Calculated properties

1. Mg3Y3AgCuZn (space group P-6), neutral Mg_Y defect, 27-atom cell: DFT-r2SCAN mean outward displacement of first-shell atoms from the defect site -0.040 angstrom, greatest distance moved by any host atom 0.072 angstrom
2. Ir3PtAl4 (space group P4/mmm), (110) surface, 4.1 Å film: MS-PBEl E_vac − EF 4.97 eV
3. W5Mo7 (space group P2/m), neutral V_Mo defect (site 2 of 4), 24-atom cell: DFT-PBEsol mean density of states in a window of roughly ±0.4 eV centred on EF 0.575 states/eV per atom
4. CaSc2Pd2 (space group P4/mbm), neutral V_Ca defect, 30-atom cell: r2SCAN+SOC mean density of states in a window of roughly ±0.4 eV centred on EF 0.770 states/eV per atom
5. CoNiGe (space group P-62m), (10-10) surface, 22.8 Å film: r2SCAN+rVV10 E_vac − EF 4.73 eV
6. BaAu2Ga2 (space group I4/mmm), neutral Ga-on-Au antisite, 25-atom cell: DFT-HSE06 mean density of states in a window of roughly ±0.4 eV centred on EF 0.406 states/eV per atom
7. Mn5Ni (space group P-62m): HSE12s mean density of states in a window of roughly ±0.4 eV centred on EF 0.855 states/eV per atom
8. ZrTiSn (space group I4/mmm): DFT-r2SCAN (remark: doubtful) second-order elastic constant C44 54.15 GPa, largest local magnetic moment (spin contribution) 0.979 Bohr magnetons, Poisson's ratio (Hill) 0.292
9. IrCoGe2 (space group Fm-3m): DFT-PBEsol (remark: without LO-TO splitting) top zone-centre optical mode 192 1/cm
10. CaSn2S3 (space group I4/mmm), (110) surface, 11.4 Å film: HSEsol calculated minimum vertical band gap 2.014 eV
11. La2Pd6BSn (space group C2/m), neutral Kr interstitial, 30-atom cell: DFT-r2SCAN greatest distance moved by any host atom 1.068 angstrom
12. ilmenite-type zinc metatitanate, Hf_Zn defect, 12.5% Hf: MS1 total spin magnetic moment of the cell 2 Bohr magnetons, largest local magnetic moment (spin contribution) 0.329 Bohr magnetons